Computed values

Pb5STe4 (I4/mmm, No. 139), at 3 GPa | GFN1-xTB (tight binding) | volume 28 Å³ per atom
SnCdSTe (R3m, No. 160) | PET-OMat-S (machine-learned potential) | volume 27 Å³ per atom